* HfZrSc2Ga4Sb4 in I4mm: PET-OMAD-S (machine-learned potential) energy of mixing from HfSc3Ga4Sb4 and HfZr3Ga4Sb4 in the I4mm structure 21.09 meV/atom